First-principles data

Cu2AlSi4O11(OH) in P1
functional: r2SCAN+U+rVV10
remark: the magnetic order is undecided
maximum local magnetic moment: 0.71 μ_B
μ0M: 0.11 T
magnetic energy difference ΔE = E_other − EFM (lowest-energy other order): 0.0 meV per magnetic atom

W2Co3Si in P63/mmc, (10-12) surface, no spin
functional: PBEsol
workfunction: 4.73 eV